Computed values

Task: estimate the PBE+D3(BJ) result for ReMoS4 (space group R3m) (at a pressure of 1.5 GPa).
Answer: change in volume -2.723 %

Q: What does HSE06@PBE give for AlGa7Sb8 (space group Pmm2) (-2.4% biaxial strain parallel to (001))?
A: The calculated band gap is 0.92 eV.

Task: estimate the PBE0 result for pre-perovskite PTO.
Answer: calculated band gap 4.37 eV

Task: estimate the PBEsol result for beta-lithium phosphate (at a pressure of 3 GPa).
Answer: hole mass (harmonic mean over directions) 3.019 m_e